beta′-Mg9Si5(11-23) was studied in DFT-r2SCAN (remark: on (11−23), C next to Mg, H to Si), where its E_ads(dissociated CH4, adjacent fragments, r2SCAN) equals -0.53 eV.